First-principles data

bare Ni(111), ordered monolayer of the thiol C12H26S (R-SH → RS* + ½ H2, R = dodecyl), 3.85 molecules per nm², 1 per cell
functional: rev-vdW-DF2
remark: this kind of calculation missed its lab check; such tilts were far too large
angle between the chain axis and the surface normal: 47 °